Ca₂ZnMnO₅ (space group Cmc2₁, no. 36) was studied in r2SCAN+U, where its mean local plus induced spin moment per Mn atom equals 3 μ_B. Ba₃Fe₂TiO₈ (space group Ama2, no. 40) was studied in r2SCAN+U, where its cell volume per atom equals 14 Å^3/atom. NaPbBr₂Cl (space group Cmcm, no. 63) was studied in r2SCAN+rVV10 shifted to the HSE06 gap, where its energy at which direct absorption first reaches 1 per micrometre equals 4.42 eV, its calculated E_onset − Eg equals 0.19 eV, its energy at which direct absorption first reaches 10 per micrometre equals 4.78 eV, its optical absorption coefficient for vertical transitions at a wavelength of 589 nm equals 0.00 per μm and its maximum theoretical PV efficiency for a 0.5-micrometer-thick absorber (direct absorption only) equals 0.0 %. Pt₂AgIn₂ (space group P4/mbm, no. 127) was studied in r2SCAN, where its unscreened Drude plasma frequency ħω_p equals 6.12 eV, its lowest principal unscreened plasma frequency equals 5.49 eV, its energy of the lowest plasmon mode equals 10.35 eV, its plasmonic FOM (−Re ε/Im ε) at 633 nm equals 0.47, its solar absorptivity of the opaque material equals 35 % and its T_lum (film thickness 10 nm) equals 26 %. CsRb₂GaAs₂ (space group Ibam, no. 72) was studied in r2SCAN+rVV10, where its electric field gradient (EFG) Vzz at cesium nuclei equals -17.7 ×10²¹ V/m², its EFG asymmetry parameter η at the Cs site equals 0.32, its magnitude of the Cs quadrupole coupling constant equals 1.47 MHz, its highest NQR transition frequency for Cs equals 0.311 MHz, its electric field gradient (EFG) Vzz at rubidium nuclei equals -7.44 ×10²¹ V/m² and its EFG asymmetry parameter η at the Rb site equals 0.54. Within r2SCAN, ScRh₃C (space group Pm-3m, no. 221) is found to have an electronic density of states at the Fermi level N(EF) of 0.089 per eV per atom. Within r2SCAN, Ba₂Zn₄Al₃Sn (space group P-4m2, no. 115) is found to have a Ba 5p orbital occupancy per atom of 6.0, a band center ε_5p − EF of occupied Ba states of -13.34 eV, a Zn 3d orbital occupancy per atom of 10, a band center ε_3d − EF of occupied Zn states of -7.36 eV, an Al 3p orbital occupancy per atom of 3.0 and a band center ε_3p − EF of occupied Al states of -2.15 eV. Within r2SCAN, YCdZn (space group P-62m, no. 189) is found to have an electric field gradient (EFG) Vzz at yttrium nuclei of -3.59 ×10²¹ V/m², an EFG asymmetry parameter η at the Y site of 0.85, an electric field gradient (EFG) Vzz at cadmium nuclei of -5.19 ×10²¹ V/m² and an EFG asymmetry parameter η at the Cd site of 0.09. Within r2SCAN, RhPtGe₂ (space group Pmc2₁, no. 26) is found to have an avg. Im ε_inter for λ from 800 to 2500 nm of 14. LaNiGa₂ (space group Cmcm, no. 63) was studied in r2SCAN, where its 11 component of the elastic stiffness tensor in Voigt notation equals 163 GPa, its 12 component of the elastic stiffness tensor in Voigt notation equals 53.0 GPa, its 13 component of the elastic stiffness tensor in Voigt notation equals 83.8 GPa, its 22 component of the elastic stiffness tensor in Voigt notation equals 126 GPa, its 23 component of the elastic stiffness tensor in Voigt notation equals 47.4 GPa and its 33 component of the elastic stiffness tensor in Voigt notation equals 138 GPa. Within HSE06, Sr₂Au₉Bi (space group R-3m, no. 166) is found to have a calculated electronic band gap Eg with SOC included of 0.00 eV. Within r2SCAN+rVV10, Cs₃CeAc₃Te₈ (space group R-3m, no. 166) is found to have an Ac 5f orbital occupancy per atom of 0.4, an occupied Ac 5f band center relative to the valence band maximum of -1.76 eV, a Te 5s orbital occupancy per atom of 1.7, an occupied Te 5s band center relative to the valence band maximum of -9.49 eV, a Te 5p orbital occupancy per atom of 4.7 and an occupied Te 5p band center relative to the valence band maximum of -1.00 eV. CaZrFe₂Si₂C (space group Cm, no. 8) was studied in r2SCAN, where its electronic density of states at the Fermi level N(EF) equals 0.37 per eV per atom. Within r2SCAN+rVV10 shifted to the HSE06 gap, C₂₀H₁₀O₁₈Sm₂ (space group P-1, no. 2) is found to have a 589 nm refractive index for polarization 41° off the c-axis of 1.66, a principal refractive index at 589 nm (29° from a) of 1.89 and a refractive index at 589 nm for light polarized at 29° to b of 1.96. Within r2SCAN, PuWN3 (space group Ama2) is found to have a dNN(W–N) of 1.80 angstrom and a dNN(Pu–N) of 2.32 angstrom. Within r2SCAN+rVV10 shifted to the HSE06 gap, K₂Se₅S₄ (space group P1, no. 1) is found to have a calculated E_onset − Eg of 0.13 eV, an energy at which direct absorption first reaches 10 per micrometre of 2.21 eV, an optical absorption coefficient for vertical transitions at a wavelength of 589 nm of 8.7 per μm and a maximum theoretical PV efficiency for a 0.5-micrometer-thick absorber (direct absorption only) of 22.8 %. Within r2SCAN+rVV10, Na2CeNp2S6 (space group C2/m) is found to have an effective density of states in the valence band at 300 K of 6.5e+20 cm^-3, a splitting between the top valence band and the next same-spin band of 0.00 eV and a depth of the opposite-spin valence-band top below the VBM of 1.67 eV. MgCdZn₂Te₄ (space group I-42m, no. 121) was studied in r2SCAN+rVV10, where its bulk modulus equals 46 GPa. Sr₃Pr₂UP₆ (space group C2/m, no. 12) was studied in r2SCAN+rVV10, where its electron DOS mass mde equals 8.3 m₀, its Nc at 300 K equals 6.1e+20 cm^-3, its ΔE to next CB equals 0.10 eV, its hole eff. mass equals 1.2 m₀, its hole density-of-states effective mass equals 2.8 m₀ and its effective density of states in the valence band at 300 K equals 1.2e+20 cm^-3. ZrTeSe₄ (space group P2/m, no. 10) was studied in HSE06, where its calculated energy gap equals 1.1 eV. Within r2SCAN+U, AgNi(SO4)F (space group P-1) is found to have a G-modulus of 27.0 GPa, a Young's modulus of 71.1 GPa, a Poisson's ratio (μ) of 0.32, a crystal density of 4.97 g/cm3, a K of 50.8 GPa and a universal anisotropy index (5G_V/GR + KV/KR − 6) of 2.9. Within HSE06, KAgTcCl₆ (space group P-31c, no. 163) is found to have a calculated energy gap of 2.6 eV. Within r2SCAN, Ca₂ZrRh₃ (space group Cmmm, no. 65) is found to have a calculated energy gap of 0.0 eV. Within r2SCAN, Y₂MnIr₄Si₃ (space group P-4m2, no. 115) is found to have an Y 4d contribution to N(EF) in states per eV per Y atom of 0.60, a Mn 3d contribution to N(EF) in states per eV per Mn atom of 0.41, an Ir 5d contribution to N(EF) in states per eV per Ir atom of 0.32 and a Si 3p contribution to N(EF) in states per eV per Si atom of 0.34.